First-principles data

Calculations on Zr3ScB2C4 (space group Amm2, orthorhombic) with PET-OMAD-S (machine-learned potential) yield a bulk modulus of 175 GPa.
Calculations on the (11-20) ordered Ge0.25Si0.75 surface (space group R3m, rhombohedral) (3.9 Å slab, dangling bonds saturated with H) with PBE yield an ionization potential of 5.0 eV.
Calculations on zirconium tantalum carbide (ZrTa2C3) (space group Immm, orthorhombic) with SevenNet-l3i5 (machine-learned potential) yield an energy of formation of -0.7 eV per atom.
Calculations on intermetallic AuAg12In3 (space group Pmmm, orthorhombic) with r2SCAN yield a lattice constant a of 4.176 Å, a lattice constant b of 5.912 Å and a lattice constant c of 11.75 Å.
With PBEsol, we obtain for selenium on the sulfur site (site 4 of 4) in Sb4AsPS4 (space group Cm, monoclinic) (on 1 of 12 sublattice sites) a lattice constant a of 10.53 Å, a lattice constant b of 3.934 Å, a lattice constant c of 12.15 Å, a mean distance from the doped site to its 3 nearest neighbours of 2.753 Å and a change in volume per atom of 0.764 %.
With PBE, we obtain for the (110) face of roquesite (copper indium sulfide) (slab thickness = 7.9 Å) a mean distance to the nearest neighbour of 2.316 Å, a distance between the film's outermost nuclei of 6.317 Å and a shortest distance between two atoms of 2.213 Å.
With LDA, we obtain for a neutral Bi vacancy (next to 3 Ag) in Ba2AgAuBi2 (space group P-6m2) (24-atom cell) a mean outward shift of the defect site's first shell of neighbours of -0.069 Å and a largest shift of a host atom of 0.069 Å.
Calculations on germanium on the arsenic site in InAlAsBi (space group R3m, rhombohedral) (on 1 of 7 sublattice sites) with PET-OMat-S (machine-learned potential) yield a substitution energy of 0.9 eV.